Simulation summary

| formula | system | functional | remark | result |
|---|---|---|---|---|
| free-standing (100) slab of polar orthorhombic (Pca21) HfO2 with 6 cation layers | polar axis: c, adsorbed H2O: 3 per face, cell area: 25 Å² | r2SCAN on r2SCAN+rVV10 geometries | the same calculation in r2SCAN+rVV10 missed its lab check; the bare film is only metastable | [E(slab + n H2O) − E(bare slab) − n E(H2O)]/n -1.178 eV |
| silicon nitride wet-etch step in which water, aided by H3PO4, cleaves the Si–N bond of SiF2-NH in the ring cluster model SiF2NH(SiH2NH)3 in aqueous solution | with 3 extra explicit water molecules and 1 M etchant, via an associative route | ωB97M-V/SMD//B3LYP-D4 | this method missed its lab check; ωB97M-V's Si-N barriers are far below those from measured etch rates | gas-phase electronic energy component of the Gibbs free energy of activation at 25 °C 115.9 kJ/mol; continuum solvation contribution to the Gibbs energy of activation at 25 °C -31.1 kJ/mol; ΔZPE term of the free-energy barrier ΔG‡ at 25 °C -3.4 kJ/mol; thermal enthalpy contribution to ΔG‡ at 25 °C 0.5 kJ/mol; contribution of the entropy of activation to ΔG‡ at 25 °C (−TΔS‡) -1.6 kJ/mol |